Within DFT-r2SCAN, La$_{3}$B$_{2}$N$_{4}$ (Immm) is found to have an E$_{f}$ of -1.51 eV per atom.
Within DFT-r2SCAN, LaRhS$_{3}$ (Pnma) is found to have an E$_{f}$ of -1.56 eV per atom.
LaGe$_{2}$ (P6/mmm) (no spin) was studied in DFT-r2SCAN, where its E$_{f}$ equals -0.70 eV per atom.
Ti2ZnIn (P4/mmm) was studied in DFT-PBEsol, where its E$_{f}$ equals -0.21 eV per atom.
Within DFT-r2SCAN, ScF (Fm$\bar{3}$m) (no spin) is found to have an E$_{f}$ of -1.95 eV per atom.
Sc$_{20}$Si$_{4}$NS$_{16}$ (P$\bar{4}$) (no spin) was studied in DFT-r2SCAN, where its E$_{f}$ equals -1.82 eV per atom.
Fe$_{3}$Al$_{2}$Si$_{3}$ (P$\bar{1}$) was studied in DFT-PBEsol, where its E$_{f}$ equals -0.56 eV per atom.
Within r2SCAN+rVV10, Bi7VSb24Se48 (Cm) is found to have an E$_{f}$ of -0.31 eV per atom.
Cu2ZnSiSe4 (Pc) was studied in r2SCAN+rVV10, where its E$_{f}$ equals -0.48 eV per atom.
Within r2SCAN+rVV10, ScPtGe (Pnma) is found to have an E$_{f}$ of -1.15 eV per atom.
La$_{4}$Ti$_{5}$Si$_{4}$O$_{22}$ (C2/m) was studied in r2SCAN+U, where its E$_{f}$ equals -3.46 eV per atom.
Pr$_{3}$Mo$_{2}$N$_{6}$ (I4/mmm) was studied in DFT-r2SCAN, where its E$_{f}$ equals -1.17 eV per atom.